Simulation summary

We ran optB86b-vdW on tetragonal InNb2Hf2 (I4/mmm) and found that its D(E) averaged from about 0.2 eV below to about 0.2 eV above EF is 0.887 states/eV per atom.